r2SCAN meta-GGA predicts that V4Cr3Fe [#123] has an abs. cross section per particle volume (small sphere in water, 400–700 nm) of 7.9 μm²/μm³ and an abs. cross section per particle volume (small sphere in water, 700–1350 nm) of 5.0 μm²/μm³. r2SCAN shifted to the HSE06 gap + spin-orbit coupling predicts that IrBiP [P21/c] has a refractive index extrapolated to infinite wavelength of 5.13, an ε∞ of 26.4, a 589 nm refractive index of 4.68, a birefringence in the long-wavelength limit of 0.705, a birefringence at 589 nm of 0.698 and a photon energy hν at the 1 per micron onset of direct absorption of 0.54 eV.